Q: What does r2SCAN give for an interstitial O2 molecule in amorphous Ga-Zn oxide (Ga:Zn = 2:1) (at a site beside a void where it rests at charge 0 as a triplet O2 molecule, with O bonded to Zn at 2.34 Å, Zn at 2.48 Å, and O bonded to Zn at 2.37 Å) (remark: a learned potential made the glass; not checked against measurements, and a related check on crystals missed; one site in one model; includes a lasting rearrangement of the glass)?
A: The effective correlation energy U_eff is 0.64 eV.

Q: What does r2SCAN give for an O vacancy near the interface of HfO₂/SiO₂ on the Si(110) substrate (amorphous HfO₂ side of the first SiO₂/HfO₂ boundary, interface 2, depth 0.9 Å, site coordinated to 3 Hf) (remark: one site in one model; a lower structure may be missing; the same calculation in HSE06 missed its lab check)?
A: The effective Hubbard correlation energy U of the defect at charge +1 is -0.05 eV.

Task: estimate the HISS result for a Ge dangling-bond centre with two Ge and one Si neighbours near the interface of SiO₂ and relaxed Si₀.₂₅Ge₀.₇₅(001) (0.5 angstroms inside the Si₀.₂₅Ge₀.₇₅ from interface 2) (remark: one site in one model; the same calculation in HSE06 failed its lab check on Si and SiC).
Answer: effective Hubbard correlation energy U of the defect at charge 0 0.74 eV

Task: estimate the HISS result for a Ga vacancy near the interface of Al2O3 on GaN(0001) (GaN side of interface 1, the Ga-face (0001) of GaN facing Al₂O₃, 3.4 Å in, 4 N neighbours) (remark: one site in one model; the defect moves or rebonds away from this site; includes a wider rearrangement of the stack; the same calculation in HSE06 missed its lab check).
Answer: effective Hubbard correlation energy U of the defect at charge 0 0.73 eV

Task: estimate the r2SCAN result for (O₂)_i in a-InGaZnO₄ (at a site beside a void where it rests at charge 0 as a triplet O2 molecule, with O bonded to Zn at 2.47 Å, and O bonded to In at 2.52 Å, In at 2.59 Å) (remark: a learned potential made the glass; not checked against measurements, and a related check on crystals missed; one site in one model).
Answer: effective correlation energy U_eff 0.33 eV

Q: What does HSE06 (relaxed in HSE06) give for O_i defect in amorphous In-Ga oxide, cation ratio In:Ga = 2:1 (site of a peroxide dumbbell at defect charge 0, one O lying 1.88 Å from Ga and 2.39 Å from In, its partner 1.90 Å from Ga and 2.23 Å from In) (remark: a learned potential made the glass; not checked against measurements, and a related check on crystals missed; one site in one model; a lower form of another sort isn't counted)?
A: The effective correlation energy U_eff is -1.22 eV.

Q: What does HSE06 give for interstitial O₂ in an amorphous In–Ga–Zn oxide with atomic ratio In:Ga:Zn = 2:1:1 (averaged over sites neighbouring voids) (remark: a learned potential made the glass; not checked against measurements, and a related check on crystals missed)?
A: The effective correlation energy U_eff is 0.13 eV.

Q: What does DD-PBE0 give for interstitial O in amorphous Ga-Zn oxide (Ga:Zn = 1:2) (at a site where it rests at charge 0 as a peroxide ion, with O bonded to Ga at 1.89 Å, Zn at 1.98 Å, and O bonded to Zn at 1.96 Å, Zn at 1.98 Å) (remark: a learned potential made the glass; not checked against measurements, and a related check on crystals missed; a single hole may be bound too weakly; one site in one model)?
A: The effective correlation energy U_eff is -0.34 eV.

Task: estimate the r2SCAN result for an interstitial O2 molecule in amorphous Ga-Zn oxide (Ga:Zn = 1:5) (at a site beside a void where it rests at charge 0 as a triplet O2 molecule, with O bonded to no metal, and O bonded to Zn at 2.38 Å) (remark: a learned potential made the glass; not checked against measurements, and a related check on crystals missed; one site in one model; includes a lasting rearrangement of the glass).
Answer: effective correlation energy U_eff 0.42 eV

Q: What does r2SCAN give for nitrogen substituting for oxygen in amorphous indium gallium zinc oxide (In:Ga:Zn = 2:1:3) (at an O site with original Zn–O bonds of 1.98 and 2.08 Å and In–O bonds of 2.17 and 2.22 Å) (remark: a learned potential made the glass; not checked against measurements, and a related check on crystals missed; a single hole may be bound too weakly; one site in one model)?
A: The effective correlation energy U_eff is 0.49 eV.

Q: What does r2SCAN give for an O vacancy near the a-Al₂O₃/c-In₂O₃(001) (bixbyite) interface (2.4 Å into the bixbyite In2O3 from interface 1, at a site bonded to 4 In) (remark: one site in one model; the same calculation in HSE06 missed its lab check)?
A: The effective Hubbard correlation energy U of the defect at charge +1 is -0.19 eV.

Task: estimate the HISS result for a Ge vacancy close to the interface of a Si₀.₇₅Ge₀.₂₅ epilayer pseudomorphically strained to Si(001) (2.1 Å from interface 1 on the Si₀.₇₅Ge₀.₂₅ side, site with 4 Si neighbors) (remark: one site in one model; a nearby site is lower; a lower state of another sort isn't counted; the same calculation in HSE06 missed its lab check).
Answer: effective Hubbard correlation energy U of the defect at charge +1 0.23 eV, effective Hubbard correlation energy U of the defect at charge 0 0.53 eV and effective Hubbard correlation energy U of the defect at charge -1 0.19 eV